ordered Hf₀.₅Zr₀.₅N in C2/m | SevenNet-0 (machine-learned potential) | E_form: -1.72 eV/atom
ScTa₄Fe₅(110) surface in P4/mmm, 8.6 Å thin film | PBEsol | calculated Eg: 0.00 eV
LiCl2 in P-1 | vdW-DF-cx (remark: doubtful) | calculated max. energy gap near EF: 2.740 eV
Cu₈Se(100) surface in I4/mmm, 7.8 Å thin film | HSE06 (remark: doubtful) | DOS within ~0.2 eV of EF: 0.197 states/eV per atom
Cu2Ag7 in P-31m | r2SCAN | DOS within ~0.4 eV of EF: 0.246 states/eV per atom
BaSeAs₂O₈ in C2/m | r2SCAN | ρ_calc: 4.571 g/cm^3 | mean NN distance: 1.808 Å | unit-cell edge length a: 8.213 Å | b: 5.514 Å | c lattice constant: 7.961 Å | lattice angle β of the conventional cell: 95.16 degrees
PdCr2Te4 in I41/amd, neutral Te-on-Cr antisite, 28-atom cell | PBEsol+DMFT | highest long-lived on-site d-electron moment in the paramagnetic (PM) phase: 3.285 μB | largest instantaneous d-shell magnetic moment: 3.514 μB
Ti₈Ir₂Ga in C2/m | LDA | DOS within ~0.4 eV of EF: 1.157 states/eV per atom
CoGaB₂O₆ in R3̄, neutral vacancy on the boron sublattice (V_B), supercell of 40 atoms | PBEsol | net magnetic moment of the simulation cell (spin only): 3 μB | largest atomic spin magnetic moment: 0.437 μB
MgAu₄CuAl₂ in R3̄m, neutral vacancy on the magnesium sublattice (V_Mg), 32-site supercell, all Δμ = 0 relative to the elemental phases | r2SCAN | formation energy E_f: 0.99 eV
CdSe in Fm-3m, S substituting for Se, 1 in 27 | PBEsol+D3(BJ) (remark: doubtful: it includes the strain energy of another functional's geometry) | substitution energy: -0.39 eV
SrAg₂S₂ in P3̄m1, lead substitutional on strontium (Pb_Sr), on 1 of 9 sublattice sites | vdW-DF3-opt2 | substitution energy: 3.54 eV
Ta2W3S10 in P1 | r2SCAN | DOS within ~0.4 eV of EF: 0.303 states/eV per atom
SrAuP in P6̄m2 | LDA | calculated Eg: 0.00 eV
RuRh₃ in I4/mmm | vdW-DF3-opt2 (remark: doubtful: it includes the strain energy of another functional's geometry) | E_form: 0.03 eV/atom
LaZrTe3 in C2/m, (100) surface, 12.6 Å film | PBEsol | surface formation energy: 0.37 J/m^2